DFT results

* PtSn<sub>4</sub> intermetallic (space group Ccce), uniaxial [001] strain of +1.5%: PBEsol density of states within about 0.2 eV of the Fermi level 0.302 states/eV per atom
* CoAg intermetallic (space group P-6m2): r²SCAN density of states within about 0.2 eV of the Fermi level 0.476 states/eV per atom, mean Fermi velocity 5.703 10⁵ m/s, spin polarisation near the Fermi level -47.29 %, largest spin moment on one atom 1.957 μB
* YZn<sub>5</sub> intermetallic (space group P6/mmm): LDA (VWN) density of states within about 0.2 eV of the Fermi level 0.320 states/eV per atom
* Hf<sub>2</sub>CSi (space group Pmmn): PBEsol density of states within about 0.2 eV of the Fermi level 0.254 states/eV per atom
* SrRuO<sub>3</sub> (SRO) (space group Pm-3m), in the unit cell of SrHfO<sub>3</sub>: PBE density of states within about 0.2 eV of the Fermi level 0.364 states/eV per atom, spin polarisation near the Fermi level -25.44 %
* TiNi<sub>2</sub>Al<sub>3</sub> intermetallic (space group P-3m1): r²SCAN density of states within about 0.2 eV of the Fermi level 0.775 states/eV per atom
* Mn<sub>6</sub>ZnGe (manganese zinc germanide) (space group P4/mmm): PBEsol (remark: not the ground state) density of states within about 0.2 eV of the Fermi level 1.270 states/eV per atom, spin polarisation near the Fermi level 39.51 %, largest spin moment on one atom 1.979 μB
* HfTi<sub>3</sub>N<sub>4</sub> (hafnium titanium nitride) (space group Cmmm), biaxial ε<sub>∥</sub> = +1%, (001) plane: revTPSS density of states within about 0.2 eV of the Fermi level 0.425 states/eV per atom